Calculated properties

NaLuS2(10-14) covered by Ba2ZrS4(001) by r2SCAN+rVV10 -> separation work 0.555 J/m^2, closest atomic contact across the interface 2.66 Å, dipole-induced potential shift at the interface -0.838 eV